DFT results

added argon atom in amorphous Ta4N5, in one cell, at the highest saddle of the easiest endless path, with nearby atoms Ta 2.41, N 2.42, N 2.46, N 2.46, Ta 2.47, N 2.49, N 2.60, N 2.65, Ta 2.79, Ta 2.85, Ta 2.88, Ta 3.06 Å away, without zero-point energy by RPBE on rescaled r²SCAN geometries (remark: not checked against measurements; a cell of the glass isn't fully settled; the settled glass's own saddles weren't calculated, which makes the barrier unsure; for H in metallic glasses such barriers are mostly above the measured ones; a learned potential made the glass) -> permeation activation energy E_perm per argon atom, from the gas phase 8.80 eV
β-Si3N4(0001) with NH2 and NH coverages of 6.0 and 6.0 nm⁻², band of the symmetric Ru-C stretch of CH bonded to two C and Ru (mixed with the skeletal bend at Ru bonded to five C and N; one mode per cell) at the reacting site after the step N-H* + Ru(EtCp)(dmpd) → N-Ru(EtCp)* + Hdmpd (dmpd = 2,4-dimethylpentadienyl), 1.5 nm² cell by PBEsol (remark: not checked against measurements; the product may have lower forms; less sure, as it couples to atoms that were held; rough, from few k-points) -> integrated IR absorption intensity per cell, summed over both in-plane polarisations 36 km/mol
the aqueous oxidation of the Si-Si bond of SiH(NH2)2-SiH3 (a cluster model of silicon-rich nitride) by HO2⁻, 3 further explicit waters, etchant at 1 mol/L, multistep oxidation by LC-ωPBE-D3(BJ)/SMD//B3LYP-D4 (remark: this method missed its lab check; probably overstates the barrier, as another protonated group would leave first) -> maximum Gibbs energy rise from the reactants or any on- or off-path minimum to a later transition state at 25 °C 62.6 kJ/mol, log10 of the reaction rate per bond in 1/s from the Eyring equation at 25 °C with 1 M etchant 1.8
zincblende SiGe, Si-site Ag, an ordered alloy, charge +1, spin 1, about Cs symmetry, nucleus: Si with 4 Ge at 2.40 Å, 5.97 Å from the atom with the most spin, mean of 4 alike by PBEsol on HSE06 geometries (remark: the isotropic part lacks core polarization) -> isotropic hyperfine constant a(²⁹Si) -4.13 MHz, b(²⁹Si) (A∥ = a + 2b) -1.26 MHz
amorphous oxide with a metal composition of In:Ga:Zn = 3:2:1, O atom (bonded to 3 Ga at 1.88 to 2.05 Å), defect-free, quenched sample 3 by HSE06 on r²SCAN geometries (remark: such values missed their lab check; a learned potential made the glass) -> C_Q (e²qQ/h) of ¹⁷O 4.95 MHz
the aqueous cleavage of the Si-O bond of Si(OH)F2-OSiH3 (a cluster model of SiO2) by H3PO4, no further explicit waters, etchant at 1 mol/L, associative path by r²SCAN-D4/SMD//B3LYP-D4 (remark: this method missed its lab check) -> Gibbs free energy barrier at 25 °C (largest rise from the reactants or any preceding minimum) 51.4 kJ/mol, log10 of the reaction rate per bond in 1/s from the Eyring equation at 25 °C with 1 M etchant 3.8
exit-channel complex of the gas-phase MoOCl4 + GeH3 → MoOCl3 + GeH3Cl abstraction, doublet by r²SCAN-D4//ωB97X-D3(BJ) (remark: not checked against measurements) -> H − H(separated reactants) at 298 K -207.4 kJ/mol
orthorhombic Sb2Se3 (No. 62), Se-site P, on the 4c site with 3 Sb neighbours at a mean 2.87 Å by r²SCAN+rVV10 with HSE06 band edges (remark: this method missed its lab check) -> q_max (stable charge states) 1 e, lowest thermodynamically stable charge state -1 e